PBEsol gives YCoF6 (space group R-3) a formation energy of -2.89 eV per atom.
HLE16 predicts that HgB2C8N8 (space group P-3m1) has a calculated band gap of 5.48 eV.
r2SCAN gives GdInS2 (space group R-3m) an elastic constant C33 of 82.74 GPa, an elastic constant C44 of 21.40 GPa, a maximum site-projected spin moment of 6.768 Bohr magnetons, a ν (Hill average) of 0.270, a speed of sound (longitudinal, polycrystalline) of 3.847 km s⁻¹ and a shear sound speed (polycrystalline) of 2.160 km s⁻¹.
N12 gives SrCa4Ag5 (space group P4/mmm) a calculated band gap of 0.00 eV.
BEEF-vdW predicts that Y2C electride (space group R-3m) (-1.5% biaxial strain in the (10-10) plane) has a mean density of states in a window of roughly ±0.2 eV centred on EF of 0.901 states/eV per atom, a mean carrier speed at the Fermi energy of 2.118 10⁵ m/s, a strain energy per atom of 4.378 meV/atom and an average in-plane stress (tensile positive) of -2.090 GPa.
HSE06 gives Sb4MnSe8 (space group R-3m) (in the unit cell of Ti4MnSe8) a magnetic moment of 0.38 Bohr magnetons per atom.
HSE06 gives In3AlGaP2As3 (space group Pm) (-0.8% axial strain in the [001] direction) a calculated band gap of 1.07 eV.
PBEsol gives Sn2Ge6Se6TeS (space group Imm2) a volume per atom of 23.2 Å3/atom.
PBEsol predicts that MgCdSeTe (space group R3m) has a lowest zone-center optical phonon frequency (negative if imaginary) of 38.53 cm⁻¹.
LDA gives BaNiTe2O8 (space group R-3) a maximum site-projected spin moment of 1.447 Bohr magnetons.
r2SCAN gives Zn4Hg2S5Se (space group P3m1) a formation energy of -0.67 eV per atom.
r2SCAN predicts that NaRuFeP2 (space group I-4m2) has a mean density of states in a window of roughly ±0.2 eV centred on EF of 0.583 states/eV per atom.
r2SCAN+D3(BJ) gives C7H4F2Se (space group P21/m) (at a pressure of 1 GPa) (remark: doubtful: the cell isn't fully relaxed) an effective mass of electrons of 1.24 m_0.
r2SCAN+D3(BJ) gives PtTiNb2S8 (space group P3m1) (at 4.5 GPa) a unit-cell parameter a of 3.379 Å, a unit-cell parameter c of 21.49 Å, a ρ of 5.356 g/cc, an average distance from each atom to its closest neighbor of 2.419 Å, a shortest S nearest-neighbour distance of 2.346 Å and a d_max from S to its first coordination shell of 2.465 Å.
PBEsol predicts that Fe4CoNi3 (space group P4/mmm) has a unit-cell parameter a of 2.473 Å, a unit-cell parameter c of 14.09 Å, a ρ of 8.835 g/cc and an average distance from each atom to its closest neighbor of 2.473 Å.
LDA predicts that Hg2Cd5S7 (space group I-4m2) has an effective mass of electrons of 0.07 m_0.